Computed values

crystal  space group  method  remark  result
hexagonal Mn6Si2B  P-62m, no. 189  DFT (r2SCAN)  -  compression modulus 133 GPa
monoclinic Na2PaIrO6  C2/m, no. 12  DFT (r2SCAN)  -  maximum ρλ over the transport axes 632 ×10⁻¹⁶ Ω m²
orthorhombic Sc3HfPt4  Pmmm, no. 47  DFT (r2SCAN)  -  real permittivity ε′ at 633 nm -6.6; ε2 at 633 nm 7.4
trigonal ZnRhPuO6  P-31c, no. 163  DFT (r2SCAN)  -  Rh–O nearest-neighbor distance 2.01 Å; Pu–O nearest-neighbor distance 2.03 Å; Zn–O nearest-neighbor distance 2.10 Å
monoclinic Sr6S5  C2/m, no. 12  r2SCAN+rVV10  -  atomic volume 29.7 A^3/atom
tetragonal NdScGe  I4/mmm, no. 139  DFT (r2SCAN)  -  second-order elastic constant C11 124 GPa; second-order elastic constant C12 45.5 GPa; second-order elastic constant C13 37.6 GPa; second-order elastic constant C33 152 GPa; second-order elastic constant C44 42.3 GPa; second-order elastic constant C66 68.5 GPa
rhombohedral Zn6InGa8  R-3, no. 148  DFT (r2SCAN)  -  maximum ρλ over the transport axes 17.2 ×10⁻¹⁶ Ω m²
monoclinic MgIr3P2  C2/m, no. 12  DFT (r2SCAN)  -  n(Ir 5d) per atom summed over filled states 8.0; barycentre of the filled part of the Ir 5d band referenced to the Fermi energy -3.58 eV; n(P 3p) per atom summed over filled states 3.6; barycentre of the filled part of the P 3p band referenced to the Fermi energy -5.87 eV
quadruple perovskite ErCu3Fe4O12  -  r2SCAN+U shifted to the HSE06 gap  4f levels left out  static index of refraction (electronic only) 2.85; ion-clamped dielectric constant 8.10; n(589 nm) 4.17; photon energy hν at the 1 per micron onset of direct absorption 2.04 eV; calculated absorption onset relative to the band gap 0.00 eV; photon energy hν at the 10 per micron onset of direct absorption 2.17 eV
triclinic C12H9Br2NO2S  P-1, no. 2  r2SCAN+rVV10  -  conduction-band effective mass 12° off the ac-plane normal 4.6 mₑ; electron mass 5° off the c-axis 16 mₑ; me* (7° from a*) 35 mₑ
trigonal SrSnWO6  P-31c, no. 163  r2SCAN shifted to the HSE06 gap  -  ordinary refractive index at 589 nm 2.08; n (E ∥ c, λ = 589 nm) 1.96
cubic TiCoBeGa  F-43m, no. 216  DFT (r2SCAN)  -  average QTAIM charge of Ti 1.21 e; average QTAIM charge of Co -1.24 e; average QTAIM charge of Be 0.94 e; average QTAIM charge of Ga -0.91 e
monoclinic PuTiBr6  C2/m, no. 12  r2SCAN+U+rVV10  -  n(Pu 6d) per atom summed over filled states 1.9; n(Pu 5f) per atom summed over filled states 5.3; centroid of the occupied Pu 5f PDOS (E_VBM = 0) -0.64 eV; n(Ti 3d) per atom summed over filled states 2.4; centroid of the occupied Ti 3d PDOS (E_VBM = 0) -2.67 eV; n(Br 4p) per atom summed over filled states 5.3
orthorhombic SrMg5Au2  Immm, no. 71  DFT (r2SCAN)  -  width of the hyperbolic region 0.00 eV; average imaginary part of the interband relative permittivity (800–2500 nm) 37
orthorhombic MgTa5Ir6  Immm, no. 71  DFT (r2SCAN)  -  real permittivity ε′ at 633 nm 12; ε2 at 633 nm 32
orthorhombic La3O4Br  Cmcm, no. 63  DFT (r2SCAN)  -  E_hull 0.0 meV atom⁻¹; atomization energy per atom 6.61 eV/atom; ρ 5.59 g/cm3